Computed values

DFT-HSE06 predicts that Zn2BeS3 (Cmc21) has a N$_{v}$*K* for holes (HSE06) of 1.5, a HSE06 hole effective mass along the lightest direction of 0.34 m_e, a largest principal hole effective mass (HSE06) of 2.22 m_e, a HSE06 minimum direct VB1–VB2 splitting near the VBM of 0.15 eV, an assured HSE06 complexity factor for holes of 1.5 and an assured hole DOS mass m$_{dh}$ calculated with the HSE06 hybrid functional of 0.99 m_e.
DFT-r2SCAN predicts that the (210) surface of CsBa7Sc4Nb4O24 (P-43m) has a specific surface energy of 1.3 J m⁻².
r²SCAN+U predicts that W$_{2}$SiO$_{6}$ (P2$_{1}$/c) has a V/N of 11 Å³/atom.
r²SCAN+rVV10 predicts that Zr$_{3}$Te$_{2}$ (I4/mmm) has a shear modulus μ of 38 GPa and a Young's modulus of 92 GPa.
DFT-r2SCAN predicts that Sr$_{3}$LaAlNb$_{4}$SiO$_{14}$ (P2$_{1}$) has a Young's modulus of 131 GPa.
a learned potential, on a structure that the potential relaxed and DFT didn't gives Mg$_{2}$Ni$_{3}$Bi (P6$_{3}$/mmc) a mean atomic volume of the structure optimised with a machine-learned potential and not with DFT of 15.70 Å³/atom, a formation energy from a machine-learning potential on its own relaxed structure without DFT relaxation of -0.110 eV per atom and an energy relative to competing phases from a machine-learning potential, on a geometry optimized with the potential but not with DFT of 98 meV atom⁻¹.
DFT-r2SCAN gives the (11$\bar{1}$) face of Cs$_{15}$LiPd$_{8}$I$_{16}$Cl$_{32}$ (C2) a specific surface energy of 0.1 J m⁻².
DFT-r2SCAN predicts that Li$_{8}$Hf$_{3}$TiN$_{8}$ (P$\bar{1}$) has a net magnetic moment μ of 0.0 μ_B/atom.